As measured, Si3N4 (amorphous) has a band gap of 5.0 eV (approximate value). Calculations on beta-Si3N4 (space group P63/m) (started as P63/m) with LDA yield a calculated band gap of 4.14 eV.